vacant O site with 2 N occupying 2 adjacent O sites, near the amorphous SiO2/amorphous InGaZnO4 interface, 6.4 Å into the a-InGaZnO4 from interface 1 by DFT-HSE06 (remark: one site in one model; this method missed its lab check) => isotropic N-14 hyperfine coupling of the atom with the most spin (charge state +3) 34.3 MHz